First-principles data

CsK2PdO2 (Pnnm)
functional: r²SCAN+rVV10
mean Pd spin magnetic moment including the spin polarization it induces: 1 μB

Ti2Al4C5 (R-3m)
functional: DFT (r2SCAN)
wavelength of the dip in R(λ): 460 nm
dip reflectance: 26 %

MgAu8 (I4/mmm)
functional: DFT (r2SCAN)
ρλ product along the least favorable axis: 10.8 ×10⁻¹⁶ Ω m²

Mo2FeCo3 (P6_3/mmc)
functional: DFT (r2SCAN)
logarithmic volume derivative of the magnetic moment: 1.12
inverse volume compressibility: 223 GPa

Hf2VIr3 (R-3m)
functional: DFT (r2SCAN)
average volume per atom: 16.3 Å3/atom

Ru5ZnAl6 (Immm)
functional: DFT (r2SCAN)
Ru 4d electron count per atom (filled states): 7.7
barycentre of the filled part of the Ru 4d band referenced to the Fermi energy: -2.24 eV
Zn 3d electron count per atom (filled states): 9.9
barycentre of the filled part of the Zn 3d band referenced to the Fermi energy: -7.82 eV
Al 3p electron count per atom (filled states): 2.1
barycentre of the filled part of the Al 3p band referenced to the Fermi energy: -3.98 eV

Ca2MnCrN4 (Pmmn)
functional: DFT (r2SCAN)
formation energy from the elements: -0.93 eV atom⁻¹

SrSn4Se8 (R-3m)
functional: r²SCAN+rVV10
elastic shear modulus: 16.0 GPa
Young's modulus of elasticity: 40.1 GPa
Poisson's ratio (μ): 0.25
calculated density: 5.01 g/cc
inverse volume compressibility: 24.4 GPa
universal anisotropic index: 0.98

KNpO2(CO3) (P6_3/mmc)
functional: r²SCAN shifted to the HSE06 gap
n(E ⊥ c) at 589 nm: 1.67
refractive index along the c axis at 589 nm: 1.82

Mo2Ni5Pt2 (C2/m)
functional: DFT (r2SCAN)
mean Bader basin volume V_Bader of Mo: 12.6 Å^3
mean Bader basin volume V_Bader of Ni: 10.9 Å^3
mean Bader basin volume V_Bader of Pt: 17.0 Å^3

FrRbHgF4 (I4mm)
functional: DFT (r2SCAN)
theoretical smallest direct gap: 3.85 eV
theoretical band-gap energy (incl. SOC): 2.38 eV
theoretical min. direct gap (incl. SOC): 3.67 eV

MgIn2TiO6 (R3)
functional: DFT (r2SCAN)
average Bader charge of Mg: 1.76 e
average Bader charge of In: 1.96 e
average Bader charge of Ti: 2.35 e
average Bader charge of O: -1.34 e